Calculated properties

1. B2 RuGa, +0.75% biaxial strain in the (001) plane: optB88-vdW lowest optical phonon at the zone centre (negative if imaginary) 205.4 cm⁻¹
2. Hf2V3Co (space group R-3m, No. 166), at 5 GPa: MACE-MPA-0 (machine-learned potential) volume 15.1 Å³/atom
3. V2Ir3Zn (space group P4/mmm, No. 123), at 3 GPa: DFT (r2SCAN) lattice constant a 2.801 Å, lattice constant c 10.40 Å, density 15.14 g/cm³, mean distance to the nearest neighbour 2.597 Å, shortest distance from Ir to its first shell of neighbours 2.563 Å, longest distance from Ir to its first shell of neighbours 2.801 Å
4. PdNiSn2 (space group P21/m, No. 11), at 6 GPa: optB88-vdW density of states within about 0.2 eV of the Fermi level 0.329 states/eV per atom
5. Mg2GdLi (space group I4/mmm, No. 139): hybrid DFT (HSE06) density of states within about 0.4 eV of the Fermi level 0.563 states/eV per atom, shear modulus (Hill average) 12.04 GPa, Young's modulus (Hill average) 31.97 GPa, highest zone-centre vibration of the computed cell 268.9 cm⁻¹, largest spin moment on one atom 7.583 μB, Poisson's ratio (Hill average) 0.327
6. CaVCrB6 (space group Imm2, No. 44), +1.6% biaxial strain in the (001) plane, other dimensions held: hybrid DFT (HSE06) density of states within about 0.2 eV of the Fermi level 0.298 states/eV per atom, energy relative to the unstrained cell 7.571 meV/atom, mean in-plane stress, positive in tension 7.889 GPa
7. RbScGaF7 (space group Amm2), -1.2% uniaxial strain along [001]: hybrid DFT (HSE06) longest distance from Rb to its first shell of neighbours 3.221 Å, mean transverse strain 0.255 %
8. Hg5MgS3Se3 (space group P3m1): DFT-PBEsol energy of formation -0.36 eV/atom